Computed values

compound & space group & method & result \\
\hline
tetragonal Ac$_{2}$ZrN$_{2}$S$_{2}$ & I4/mmm, no. 139 & r2SCAN & principal component of the electric field gradient at the actinium site -1.20 ×10²¹ V/m²; EFG asymmetry (Ac) 0.00; principal component of the electric field gradient at the zirconium site 24.9 ×10²¹ V/m²; EFG asymmetry (Zr) 0.00; Zr quadrupolar coupling magnitude 106 MHz; highest NQR transition frequency for Zr 31.8 MHz \\
orthorhombic Na$_{2}$Hg(HF$_{2}$)F$_{4}$ & Pnnm, no. 58 & r2SCAN & principal component of the electric field gradient at the sodium site -0.44 ×10²¹ V/m²; EFG asymmetry (Na) 0.89; Na quadrupolar coupling magnitude 1.12 MHz; highest NQR transition frequency for Na 0.627 MHz; principal component of the electric field gradient at the hydrogen site 0.66 ×10²¹ V/m²; EFG asymmetry (H) 0.10 \\
tetragonal La$_{2}$MgPt$_{4}$Sn$_{3}$ & P$\bar{4}$m2, no. 115 & r2SCAN & minimum platinum–tin bond distance d$_{min}$ 2.60 Å; minimum magnesium–platinum bond distance d$_{min}$ 2.67 Å; minimum lanthanum–tin bond distance d$_{min}$ 3.46 Å \\
orthorhombic CeSi$_{2}$P$_{6}$ & Cmc2$_{1}$, no. 36 & HSE06 & calculated band gap E$_{g}$ 1.42 eV \\
monoclinic C$_{5}$H$_{3}$AgBrNO$_{3}$S & C2/c, no. 15 & HSE06 & calculated direct gap E$_{g}$^dir 3.98 eV; calculated band-gap energy (incl. SOC) 3.78 eV \\
tetragonal Ba$_{9}$In$_{4}$H & I4/m, no. 87 & r2SCAN & mean atoms-in-molecules (AIM) charge on Ba 0.98 e; mean atoms-in-molecules (AIM) charge on In -2.02 e; mean atoms-in-molecules (AIM) charge on H -0.79 e \\
hexagonal Sc$_{3}$RuGa$_{3}$Si$_{2}$ & P$\bar{6}$2m, no. 189 & r2SCAN & ρλ along the worst axis 40.4 ×10⁻¹⁶ Ω m² \\
tetragonal CuMgInF$_{6}$ & P4$_{2}$nm, no. 102 & r2SCAN & real relative permittivity (n² − k²) at 633 nm 2.2; Im(ε) at 633 nm 0.97 \\
Sc3Au2Zn9 & Immm & r2SCAN & Zn–Zn nearest-neighbor distance 2.41 Å; minimum gold–zinc bond distance d$_{min}$ 2.61 Å; minimum scandium–gold bond distance d$_{min}$ 2.92 Å; minimum scandium–zinc bond distance d$_{min}$ 2.92 Å \\
SrPt4Ge2 & P42/mnm & r2SCAN & minimum platinum–germanium bond distance d$_{min}$ 2.55 Å; minimum strontium–germanium bond distance d$_{min}$ 3.08 Å \\
orthorhombic NiRh$_{2}$S$_{2}$ & Ibam, no. 72 & r2SCAN & L* (CIELAB colour) 83; a* value 0.00; colour coordinate b* 4; CIELAB chroma C* 4 \\
BaSrZnP2 & Cmc21 & r²SCAN+rVV10 shifted to the HSE06 gap & n (E ∥ a, λ = 589 nm) 3.49; refractive index at 589 nm for light polarized along b 3.52; refractive index n in the crystallographic c direction at λ = 589 nm 3.42 \\